Computed values

Formula & Symmetry & System & Functional & Calculated minimum direct band gap [eV] \\
\hline
RbCa2BO3Br2 & R32 & - & PBEsol0 & 6.079 \\
W4SeTe7 & Cm & -1.6% [001] uniaxial strain & DD-RSH-CAM & 1.288 \\
LaInSe3 & P2_1/m & with the lattice vectors of YInSe3 & WC & 1.618 \\
B5N3P2 & Imm2 & - & TASK & 0.446 \\